Simulation summary

NbFe2In intermetallic (Fm-3m, No. 225), (110) surface plane, 6.4 Å thick film
functional: GGA-PBEsol
N(E) within ~0.2 eV of E_F: 1.106 states/eV per atom
spin polarization near E_F: -49.88 %
largest atomic spin magnetic moment: 1.932 μB

Ti4SiBi2, (101) film, ~9 Å thick, indexed on the ordered crystal's axes
functional: r²SCAN
N(E) within ~0.2 eV of E_F: 1.068 states/eV per atom

Ti3Ni2 intermetallic (P4/mmm, No. 123), (110) surface plane, 4.2 Å thick film
functional: HSE
N(E) within ~0.2 eV of E_F: 0.584 states/eV per atom

HfIrCoAl intermetallic (F-43m, No. 216), (110) surface plane, 8.7 Å thick film
functional: optB86b-vdW
N(E) within ~0.2 eV of E_F: 0.607 states/eV per atom
largest atomic spin magnetic moment: 0.038 μB

SrN (strontium mononitride) (C2/m, No. 12)
functional: r²SCAN
N(E) within ~0.2 eV of E_F: 0.496 states/eV per atom

Sc2Ni2Zn intermetallic (Immm, No. 71)
functional: r2SCAN+rVV10
N(E) within ~0.2 eV of E_F: 0.593 states/eV per atom

Y4AgZn (P4/mmm), (110) surface, 10.0 Å film
functional: HSE
N(E) within ~0.2 eV of E_F: 0.908 states/eV per atom

HfAg (P4/nmm), (001) surface, 6.5 Å film
functional: r²SCAN
N(E) within ~0.2 eV of E_F: 1.799 states/eV per atom

EuGa intermetallic (C2/m, No. 12)
functional: r²SCAN
N(E) within ~0.2 eV of E_F: 1.024 states/eV per atom
spin polarization near E_F: 58.33 %
largest atomic spin magnetic moment: 6.513 μB

Pt2AgZn2 (P4/mbm)
functional: r2SCAN+SOC
N(E) within ~0.2 eV of E_F: 0.260 states/eV per atom

Ba2Sr7 (P-3m1), (0001) surface, 12.3 Å film
functional: HISS
remark: doubtful
N(E) within ~0.2 eV of E_F: 1.309 states/eV per atom

TiNb2Ge2 (titanium niobium germanide) (P4/mbm, No. 127)
functional: vdW-DF3-opt2
N(E) within ~0.2 eV of E_F: 0.358 states/eV per atom

SnMnSb2O8 (Cmmm, No. 65), (010) surface plane, 10.2 Å thick film
functional: r²SCAN
remark: not the ground state
N(E) within ~0.2 eV of E_F: 0.142 states/eV per atom
spin polarization near E_F: 87.93 %
largest atomic spin magnetic moment: 4.275 μB

GaIn4Te3Se2 (R-3m, No. 166), (11-20) surface plane, 8.4 Å thick film
functional: SG4
N(E) within ~0.2 eV of E_F: 0.303 states/eV per atom

Ta4Mo intermetallic (I4/mmm, No. 139), (001) surface plane, 8.2 Å thick film
functional: HSE
N(E) within ~0.2 eV of E_F: 0.712 states/eV per atom

Sr2PdAuIn4 intermetallic (Amm2, No. 38)
functional: HSEsol
N(E) within ~0.2 eV of E_F: 0.341 states/eV per atom

Au5Ag6Ga intermetallic (Immm, No. 71), (001) surface plane, 6.0 Å thick film
functional: GGA-PBEsol
remark: doubtful
N(E) within ~0.2 eV of E_F: 0.358 states/eV per atom

Ti6NiAs2 (titanium nickel arsenide), (10-10) film, ~12 Å thick, indexed on the ordered crystal's axes
functional: r²SCAN
N(E) within ~0.2 eV of E_F: 0.773 states/eV per atom
spin polarization near E_F: 12.12 %
largest atomic spin magnetic moment: 0.863 μB

Mn3N2 (manganese(II) nitride), (101) film, approximately 11 Å thick
functional: HSE
remark: not the ground state
N(E) within ~0.2 eV of E_F: 0.262 states/eV per atom
spin polarization near E_F: -10.48 %
largest atomic spin magnetic moment: 2.991 μB

Sn2V2S3Se5 (Cm, No. 8), sheet, thickness 1 layer
functional: rVV10
N(E) within ~0.2 eV of E_F: 0.419 states/eV per atom
spin polarization near E_F: -11.84 %
largest atomic spin magnetic moment: 0.764 μB

Zr5CN4 (Immm, No. 71), (010) surface plane, 6.9 Å thick film
functional: AM05
remark: doubtful
N(E) within ~0.2 eV of E_F: 0.258 states/eV per atom

MgRhZn intermetallic, (001) film, roughly 14 angstroms thick, using the ordered phase's crystallographic axes, outermost magnesium atoms replaced by silver
functional: GGA-PBEsol
N(E) within ~0.2 eV of E_F: 0.372 states/eV per atom

WCr8 intermetallic (I4/mmm, No. 139), (110) surface plane, 18.2 Å thick film
functional: GGA-PBEsol
N(E) within ~0.2 eV of E_F: 0.855 states/eV per atom

Au2Cu3Al2 intermetallic (C2/m, No. 12), (001) surface plane, 12.6 Å thick film
functional: r²SCAN
N(E) within ~0.2 eV of E_F: 0.360 states/eV per atom